rev-vdW-DF2 gives the reaction RuF5* → RuF4* + F* on Al-terminated RuAl(100) precovered with 2.8 CH3CH(CH2)CH3 per nm² (1.07 nm² cell) (remark: this method missed its lab check on clean surfaces' barriers) an energy of the transition state less that on the clean surface, both relative to the gas of 0.43 eV.
HSE gives Al on Hf's site next to Si on Hf's site in HfZrO4 [Pc] (polar orthorhombic phase, Hf and Zr in alternate (001) planes, charge 0, spin 1/2, about C1 symmetry, nucleus: O with 1 Hf at 2.05 Å, 1 Al at 2.08 Å, 1 Zr at 2.17 Å and 1 O at 2.19 Å, 2.19 Å from the atom with the most spin) (remark: a lower, rearranged state exists) a net p spin on the atom (in its PAW sphere) of 0.237 electrons.
ωB97M-V/C-PCM//B3LYP-D4 predicts that the aqueous cleavage of the Zn-O bond of Zn(OH)(H2O)2-OZn(OH)(H2O)2 (a cluster model of an oxide of In, Ga, Zn or Sn, such as IGZO or ITO) by acid hydrolysis with H3O⁺ (hydrolysis in 1 M etchant with 3 extra explicit solvent waters) (remark: this method missed its lab check; the change with temperature is unreliable; the metal has fewer neighbors than in many solids, so may react far more easily than its film; the metal may hold too few waters; ωB97M-V's barriers on metals are below measured ones; forms with a further bridge, which can be much lower, were left out) has a log10 of the Eyring rate per bond in s⁻¹ (80 °C, 1 mol/L of etchant) of 7.8 and a log10 of the Eyring rate per bond in s⁻¹ (160 °C, 1 mol/L of etchant) of 8.4.
PBEsol ΔSCF on r²SCAN+rVV10 geometries predicts that a C atom (bonded to 3 F and C; one of 2 alike) of intact adsorbed hexafluoroacetylacetone (enol) on bare InP(110) (coverage 0.68 per nm²) (remark: not checked against measurements; less sure, as electrons probably drifted into a level that the hole pulls down) has a core-level C 1s binding-energy shift (relative to C bonded to 3 F and C in gaseous Hhfac, a mean over 2 such atoms) of -2.30 eV.